{"formula": "Al₂GaInP₄", "sg": "Cm", "xc": "HSE06@PBE", "calculated minimum direct energy gap [eV]": 2.523}
{"formula": "Zr3Se4S2", "case": "sheet", "xc": "HSE06@PBE", "calculated minimum direct energy gap [eV]": 2.280}
{"formula": "SnGe7S2Se6", "sg": "Pm", "case": "+1.6% biaxial strain in the (001) plane, other dimensions held", "xc": "rev-vdW-DF2", "calculated minimum direct energy gap [eV]": 0.871}
{"formula": "SnSiGe₂", "sg": "Cm", "case": "(001) biaxial strain, ε = +1%", "xc": "PBE0", "calculated minimum direct energy gap [eV]": 1.354}
{"formula": "β-Si₃N₄", "experimental value": "Si3N4 (c (cubic), Fd-3m): band gap = 4.8 eV", "xc": "HSE06@PBE", "calculated minimum direct energy gap [eV]": 6.032}
{"formula": "AgLi₄F₅", "sg": "R-3m", "xc": "r2SCAN", "calculated minimum direct energy gap [eV]": 2.853}
{"formula": "SrBa₃O₄", "sg": "Pm-3m", "case": "under +2.25% shear between [110] and [001]", "xc": "RPBE", "calculated minimum direct energy gap [eV]": 2.466}
{"formula": "H2Cd2SiO5", "sg": "Imm2", "case": "on the lattice of H2Zn2SiO5", "xc": "r2SCAN", "calculated minimum direct energy gap [eV]": 2.626}
{"formula": "Mg₂GeZnO₄", "sg": "P4mm", "xc": "HSE06", "calculated minimum direct energy gap [eV]": 3.009}
{"formula": "In5Al2P2As5", "sg": "R3m", "case": "+2% uniaxial strain along [0001], other dimensions held", "xc": "r2SCAN", "calculated minimum direct energy gap [eV]": 0.544}
{"formula": "Ag₅PS₄I₂", "sg": "Amm2", "case": "(001) biaxial strain, ε = -1%", "xc": "HSE06@PBE", "calculated minimum direct energy gap [eV]": 2.446}
{"formula": "CdHgSe2", "sg": "P3m1", "xc": "B3LYP", "calculated minimum direct energy gap [eV]": 0.791}
{"formula": "wurtzite GaN", "sg": "P63mc", "case": "+2% biaxial strain in the (0001) plane", "experimental value": "unstrained GaN (P63mc): band gap = 3.36 eV (bulk)", "xc": "r2SCAN", "calculated minimum direct energy gap [eV]": 2.099}
{"formula": "ThO₂", "sg": "P4₂/mnm", "experimental value": "ThO2 (Fm-3m): band gap = 5.75 eV", "xc": "PBEsol", "calculated minimum direct energy gap [eV]": 4.207}
{"formula": "Zn₃Mg₂O₅", "sg": "Imm2", "experimental value": "Zn0.6Mg0.4O (alloy, wurtzite, P63mc): optical gap = 4.35 eV (film, 298 K, direct-gap plot, excitonic edge, barrier layer, optical transmittance)", "xc": "HSE06@PBE", "calculated minimum direct energy gap [eV]": 3.229}
{"formula": "TaLi₇O₆", "sg": "R3", "case": "uniaxial strain ∥ [1-100]: +0.75%", "xc": "PBEsol", "calculated minimum direct energy gap [eV]": 4.655}
{"formula": "Al₂NP", "sg": "R3m", "xc": "PBEsol0", "calculated minimum direct energy gap [eV]": 0.820}
{"formula": "GaScBa₂O₄F₂", "sg": "I4/mmm", "xc": "PBEsol", "calculated minimum direct energy gap [eV]": 3.559}
{"formula": "TiGeSi₂N₄O₂", "sg": "P1", "case": "uniaxial strain ∥ [010]: +1%", "xc": "LDA", "calculated minimum direct energy gap [eV]": 2.480}
{"formula": "BaGa2As2", "sg": "P21/c", "case": "at 4.5 GPa", "xc": "HSE03", "calculated minimum direct energy gap [eV]": 1.687}
{"formula": "Al₅InN₆", "sg": "P3m1", "case": "under +3.6% shear between [0001] and [11-20]", "xc": "HSE06@PBE", "calculated minimum direct energy gap [eV]": 2.602}
{"formula": "TiZrBa₂O₆", "sg": "P4mm", "xc": "HSE06", "calculated minimum direct energy gap [eV]": 3.343}
{"formula": "SnSi₃C₄", "sg": "P-43m", "case": "(111) biaxial strain, ε = -1%", "xc": "GW (G0W0@PBE)", "calculated minimum direct energy gap [eV]": 2.440}
{"formula": "SnGe₂O₆", "sg": "C222", "xc": "HSE06@PBE", "calculated minimum direct energy gap [eV]": 4.367}